Computed values

Formula  Symmetry  Method  Remark  Alloy formation enthalpy from the P6/mmm parent compounds ScCu2Al3 and ScAg2Al3 [meV atom⁻¹]
Al3AgCuSc  P63/mmc, No. 194  OFR2  doubtful: it includes the strain energy of another functional's geometry  22.44
Al6AgCu3Sc2  P-6m2, No. 187  OFR2  doubtful: it includes the strain energy of another functional's geometry  8.374